formula & case & method & remark & result \\
\hline
low-density a-InGaZnO4 model with ρ = 5.53 g·cm⁻³ & O atom (bonded to 1 In and 2 Ga; to 1 In, 2 Ga and 1 Zn without the defect; 3.49 Å from the defect) at an O vacancy (charge +2; the missing O was bonded to 2 In and 1 Ga; nearest metals In at 2.5 Å, Ga at 3.0 Å, In at 3.0 Å, Zn at 3.1 Å and In at 3.3 Å) & HSE06 on r2SCAN geometries & such values missed their lab check; a learned potential made the glass & C_Q(¹⁷O) 3.87 MHz \\
amorphous In-Zn oxide (In:Zn = 1:1) & O atom (bonded to 4 In; 2.64 Å from the defect) at an O vacancy holding two H (charge 0; as two H on metals; the missing O was bonded to 3 In and 1 Zn; nearest metals Zn at 1.9 Å, In at 2.1 Å, In at 2.2 Å, In at 2.7 Å and Zn at 3.2 Å) & HSE06 on r2SCAN geometries & such values missed their lab check; a learned potential made the glass; the sign means little, as η is near 1 & C_Q(¹⁷O) -1.53 MHz \\
amorphous oxide of In and Zn in the atomic ratio 1:3 & O atom (neighbours Zn at 1.97 Å (which has 4 O), Zn at 2.01 Å (4 O), Zn at 2.01 Å (4 O), Zn at 2.07 Å (4 O); 2.76 Å from the defect) at interstitial H (charge -1; as H on metal; nearest metals Zn at 1.6 Å, Zn at 1.9 Å, In at 2.7 Å, Zn at 2.9 Å and Zn at 2.9 Å) & r²SCAN & such values missed their lab check; a learned potential made the glass; usually not the lowest form at this charge; includes a lasting rearrangement of the glass & C_Q(¹⁷O) 4.54 MHz; electric field gradient asymmetry parameter 0.09 \\
In-Ga-Zn oxide (amorphous, 4:2:3 metal atomic ratio) & O atom (bonded to 2 In, 1 Ga and 1 Zn; 3.67 Å from the defect) at interstitial H (charge -1; as a hydroxyl; nearest metals Zn at 2.5 Å, Zn at 2.5 Å, In at 2.6 Å, In at 2.9 Å and In at 3.0 Å) & LAK on r2SCAN geometries & such values missed their lab check; a learned potential made the glass; it may ionize in a larger cell; metals trap two of the electrons, and in HSE06 such forms are almost never as stable as charge +1 & C_Q(¹⁷O) 2.20 MHz \\
amorphous In2O3 & O atom (bonded to 3 In at 2.02 to 2.05 Å), defect-free, quenched sample 2 & LAK on r2SCAN geometries & such values missed their lab check; a learned potential made the glass & C_Q(¹⁷O) 5.23 MHz \\
amorphous oxide of Ga and Zn in the atomic ratio 5:1 & O atom (bonded to 2 Ga and 1 Zn; 3.55 Å from the defect) at interstitial H (charge -1; as H on metal; nearest metals Ga at 1.5 Å, Ga at 1.8 Å, Ga at 3.0 Å, Ga at 3.1 Å and Ga at 3.2 Å) & r²SCAN & such values missed their lab check; a learned potential made the glass; usually not the lowest form at this charge & C_Q(¹⁷O) 5.20 MHz; electric field gradient asymmetry parameter 0.50 \\
In-Ga-Zn oxide (amorphous, 1:1:4 metal atomic ratio) & O atom (neighbours Ga at 1.83 Å (which has 3 O), Zn at 1.90 Å (4 O), Zn at 2.02 Å (5 O); 2.44 Å from the defect) at an O vacancy holding one H (charge -1; as H on metal; the missing O was bonded to 2 Ga and 1 Zn; nearest metals Ga at 1.8 Å, Zn at 1.9 Å, Ga at 2.7 Å, Ga at 3.1 Å and Ga at 3.4 Å) & r²SCAN & such values missed their lab check; a learned potential made the glass; it may ionize in a larger cell; metals trap two of the electrons, and in HSE06 such forms are almost never as stable as charge +1; the sign means little, as η is near 1 & C_Q(¹⁷O) 2.73 MHz; electric field gradient asymmetry parameter 0.91 \\
In-Ga-Zn oxide (amorphous, 10:1:1 metal atomic ratio) & O atom (bonded to 2 In, 1 Ga and 1 Zn; 3.53 Å from the defect) at interstitial H (charge +1; as a hydroxyl; nearest metals Ga at 2.4 Å, In at 2.6 Å, In at 2.9 Å, In at 3.1 Å and In at 3.3 Å) & HSE06 on r2SCAN geometries & such values missed their lab check; a learned potential made the glass; includes a lasting rearrangement of the glass & C_Q(¹⁷O) 2.75 MHz \\
Ga2O3 in the amorphous state & O atom (bonded to 4 Ga; 3.90 Å from the defect) at interstitial H (charge -1; as H on metal; nearest metals Ga at 1.5 Å, Ga at 2.9 Å, Ga at 2.9 Å, Ga at 3.0 Å and Ga at 3.0 Å) & HSE06 on r2SCAN geometries & such values missed their lab check; a learned potential made the glass; usually not the lowest form at this charge; includes a lasting rearrangement of the glass & C_Q(¹⁷O) -2.56 MHz \\
amorphous oxide of In and Ga in the atomic ratio 1:2 & O atom (bonded to 2 In and 1 Ga at 1.95 to 2.27 Å), defect-free, quenched sample 1 & r²SCAN & such values missed their lab check; a learned potential made the glass & C_Q(¹⁷O) 5.22 MHz; electric field gradient asymmetry parameter 0.56 \\
In-Ga-Zn oxide (amorphous, 1:1:2 metal atomic ratio) & O atom (bonded to 1 In and 3 Zn; 3.71 Å from the defect) at an O vacancy holding one H (charge -1; as H on metal; the missing O was bonded to 1 In, 1 Ga and 2 Zn; nearest metals Zn at 2.0 Å, Ga at 2.0 Å, In at 2.1 Å, Zn at 2.3 Å and Zn at 3.4 Å) & r²SCAN & such values missed their lab check; a learned potential made the glass; it may ionize in a larger cell; metals trap two of the electrons, and in HSE06 such forms are almost never as stable as charge +1; the sign means little, as η is near 1 & C_Q(¹⁷O) -2.18 MHz; electric field gradient asymmetry parameter 0.91 \\
amorphous oxide of In and Ga in the atomic ratio 3:1 & O atom (bonded to 1 In and 2 Ga at 1.85 to 2.19 Å), defect-free, quenched sample 4 & r2SCAN with semicore states & such values missed their lab check; a learned potential made the glass & C_Q(¹⁷O) -4.86 MHz \\